Calculated properties

HISS gives Ag7Au2Cu [Pm, no. 6] an electronic DOS in a window of about ±0.4 eV centered on the Fermi energy of 0.205 states/eV per atom.
vdW-DF-C09 predicts that the (100) surface of LaIrSbO [P4/nmm, no. 129] (12.6 Å thick film) (remark: doubtful: it includes the strain energy of another functional's geometry) has a specific surface energy of 1.41 J/m².